Simulation summary

formula	method	shortest nearest-neighbor distance across the interface [Å]	potential step due to the interface dipole [eV]
yttrium disilicide (001) [I4₁/amd]/cadmium selenide (100) [F-43m] interface	r2SCAN+rVV10	2.41	-1.29
niobium nitride (100) [Fm-3m]/SrAgP(10-14) [P6₃/mmc] interface	r2SCAN+rVV10	2.27	0.19